Calculated properties

Crystal  Space group  Case  Functional  Mean atomic volume [Å3/atom]
N2 Nb1 V1  #44  under uniaxial strain of -1.2% in the [001] direction  SevenNet-l3i5 (machine-learned potential)  10